Calculated properties

Formula; Symmetry; Theory; Heat of formation [eV per atom]
CoRh₃As₄S₄; R3, rhombohedral; DFT-r2SCAN; -0.67